Simulation summary

crystal  space group  functional  result
InGeSe3  P-31m  PBEsol, with HSE06's band energies  percentage of n-type resistivity due to acoustic-phonon scattering, rounded to the nearest 5% 15 %; τ<sub>m</sub> (electrons) 42 fs; electron mobility μ<sub>e</sub> along the most favorable axis, from full electron–phonon matrix elements 510 cm² V⁻¹ s⁻¹; magnitude of the Seebeck coefficient at an electron concentration of 10¹⁸ cm⁻³ in that model 250 uV/K; electron density-of-states effective mass (HSE06) 0.16 mₑ; μ<sub>n</sub> in the basal plane of a hexagonal, trigonal or tetragonal structure 510 cm² V⁻¹ s⁻¹
CaAl2P2  P63/mmc  PBEsol, with HSE06's band energies  percentage of n-type resistivity due to acoustic-phonon scattering, rounded to the nearest 5% 10 %; τ<sub>m</sub> (electrons) 31 fs; electron mobility μ<sub>e</sub> along the most favorable axis, from full electron–phonon matrix elements 200 cm² V⁻¹ s⁻¹; magnitude of the Seebeck coefficient at an electron concentration of 10¹⁸ cm⁻³ in that model 480 uV/K; electron density-of-states effective mass (HSE06) 1.42 mₑ; acoustic scattering fraction of the p-type resistivity ρ<sub>ac</sub>/ρ (nearest 5%) 5 %